Computed values

crystal & symmetry & functional & result \\
\hline
triclinic BaLa$_7$Y$_7$HfO$_{24}$ & P1 & r2SCAN & G 66 GPa; Young's modulus E 172 GPa \\
SmAcBe2O5 & Cc & r2SCAN & B$_0$ 140 GPa \\